## Ga2Ge2O8Sr (space group P21/c), Co_Ga defect, atomic position 4e: 0.43, 0.08, 0.73
HSE06 hybrid DFT results
transition level above valence band (+1/0): 0.95 eV
transition level below conduction band (+1/0): 4.19 eV
transition level above valence band (0/-1): 3.11 eV
transition level below conduction band (0/-1): 2.04 eV

## Ba2SiS4 (space group Pnma), (010) surface, ending in half a plane of S over Ba2SiS2, from the bulk band edges
r²SCAN+rVV10 results
electron affinity: 2.39 eV

## potassium heptafluoroprotactinate(V) (space group C2/c), (001) surface, terminated by a half layer of F over a half layer of F and F, from the bulk band edges
r2SCAN meta-GGA results
ionization energy: 9.52 eV

## Cu2MgS4Si (space group I-42m), Mg_Cu defect, defect formation energy minimized over growth conditions
r²SCAN with HSE06 band edges results
formation energy with Fermi level at valence band top (charge +1): -0.21 eV
formation energy with Fermi level at valence band top (charge -1): 5.15 eV

## MgB (space group R-3m), (0001) surface, ending in Mg over 2 B
r2SCAN meta-GGA results
cleavage energy: 117.1 meV/Å²
tensile surface stress averaged over directions: 0.7 N/m

## ordered NiGe0.5Si0.5 (space group Pmn21), (101) surface, terminated by Si over Ni
r2SCAN meta-GGA results
work function: 4.73 eV

## dilithium manganese silicate (space group Pmn21), (010) surface, terminated by Li2O2 over MnSiO
r²SCAN+U results
filled surface states above valence top: 0.27 eV
tensile surface stress averaged over directions: -0.2 N/m

## thulium dititanate (space group Fd-3m), O_i defect, defect formation energy minimized over growth conditions
r²SCAN with HSE06 band edges results
remark: further charges may be stable
formation energy with Fermi level at valence band top (charge 0): 3.04 eV
formation energy with Fermi level at valence band top (charge -2): 5.14 eV

## Au0.067Ga0.933Sb (space group F-43m), disordered solid solution
r²SCAN+rVV10 results
remark: Its Au was calculated without spin, though such an ion may have a moment. In our three tests the state with spin was the lower, so these values may be a wrong state's
formation energy: -0.17 eV per atom

## C14 Laves phase Fe2Ti (space group P63/mmc), (0001) surface, terminated by a half layer of Fe over Ti
r2SCAN meta-GGA results
outer atoms move out from slab middle (Fe): -0.09 Å

## Ti3W (space group Fm-3m), (111) surface, terminated by a half layer of Ti over Ti and W
r2SCAN meta-GGA results
moment within spheres of topmost atoms (Ti): 0.89 μB
moment within spheres of topmost atoms (W): 0.39 μB

## β-potassium tetrafluoroargentate(II), (11-1) surface, terminated by KF over F, F, KF and 2 Ag
r2SCAN meta-GGA results
filled surface states above valence top: 0.22 eV
tensile surface stress averaged over directions: 0.0 N/m